NO adsorption complex on an amorphous SiO₂ surface carrying Si-CH₃ groups (4.1 groups/nm²), coverage 0.69 per nm², reacted: CH3NO (with CH3 from the surface, on Si); rev-vdW-DF2//r2SCAN+rVV10 (remark: not checked against measurements; one small patch, and a learned potential made the glass; other products may be lower); ΔE_ads, reactive, from the gas phase (exothermic < 0) -0.81 eV
AlMe2(OiPr) adsorbed on bare Si(100), with buckled dimers (p(2×2)), coverage 0.85 per nm², reacted: split into AlC4H10O (on Si) and CH3 (on Si), 1 Al-C bond opened; ωB97M-V//r2SCAN+rVV10 (remark: the same calculation in r2SCAN+rVV10 missed its lab check; counts from the monomer, though the vapour can be largely dimers; other products may be lower); ΔE_ads, reactive, from the gas phase (exothermic < 0) -3.72 eV
Hf(NMe2)4 adsorbed on hydroxylated monoclinic HfO2(-111), with 2.3 terminal OH and 2.3 bridging OH per nm², coverage 0.76 per nm², reacted: split into HfC6H18N3 (on Hf and O) and C2H7N (with H from the surface, unbound), 1 Hf-N bond opened; rev-vdW-DF2//r2SCAN+rVV10 (remark: not checked against measurements; other products may be lower); ΔE_ads, reactive, from the gas phase (exothermic < 0) -3.38 eV
GaEt3 adsorbed on bare α-Al2O3(0001), coverage 0.73 per nm², reacted: split into GaC4H10 (on Al and O) and C2H5 (on Al), 1 Ga-C bond opened; HSE06-D3//r2SCAN+rVV10 (remark: not checked against measurements; other products may be lower); ΔE_ads, reactive, from the gas phase (exothermic < 0) -2.98 eV